[DFT (r2SCAN)] As3 Pd6 Sr2 (P-62m, #189): ε_2 at 3 eV excluding the intraband (Drude) term = 10, ε_2 at 5 eV excluding the intraband (Drude) term = 4.4
[DFT (r2SCAN)] Ce3PbSn6 (Cmmm): magnitude of the Ce spin magnetic moment with spin-orbit coupling = 0.96 μB
[r2SCAN+U shifted to the HSE06 gap] LaAcCr2O8 (I-4m2): long-wavelength refractive index = 2.00, ε_inf = 4.01, refractive index n (λ = 589 nm) = 2.07, Δn(λ → ∞) = 0.139, optical anisotropy Δn (589 nm) = 0.126, direct absorption edge (α = 1 μm⁻¹) = 2.36 eV
[DFT (r2SCAN)] As1 Ga1 O3 (Pcca, #54): average Bader volume per Ga atom = 8.5 Å^3, average Bader volume per As atom = 13.9 Å^3, average Bader volume per O atom = 13.6 Å^3